Calculated properties

L12 Pt₃Ni (Pm3̄m) (under +2.25% shear between [110] and [001]) was studied in vdW-DF-C09, where its electronic density of states near the Fermi level (within about 0.2 eV) equals 1.596 states/eV per atom, its mean Fermi velocity ⟨vF⟩ equals 2.939 10⁵ m/s, its largest on-site spin moment equals 0.723 μB and its τ_shear equals 2.468 GPa.
Within PET-OMat-S (machine-learned potential), cubic NbMnRuIr (F4̄3m) is found to have a longitudinal wave speed cL in a polycrystal of 5.448 km s⁻¹, a shear sound speed (polycrystalline) of 2.726 km s⁻¹ and a Debye characteristic temperature from elastic data of 367.0 K.
rhombohedral Hf₃Bi₂ (R3̄m) was studied in DFT (LDA), where its formation enthalpy equals -0.17 eV/atom.
Within CHGNet 0.3.0 (machine-learned potential), Mn2CoAl (F-43m) (remark: without LO-TO splitting) is found to have a highest optical phonon frequency at Γ of 311 cm⁻¹.